Simulation summary

Formula & Case & Method & Remark & Mean electronic dielectric constant \\
\hline
Hf0.5Zr0.5O2 (polar orthorhombic, No. 29) doped with Al on 6.25% of cation sites and H on 3.12% of anion sites & relaxed lattice parameters and positions (zero stress), one Hf15Zr15Al2O62H2 SQS, no configurational averaging & r²SCAN & not checked against measurements & 4.81 \\